Calculated properties

stolzite (lead tungsten oxide), (001) surface, thickness t = 8.9 Å by MS2 (remark: doubtful: it includes the strain energy of another functional's geometry) -> surface energy 0.36 J/m²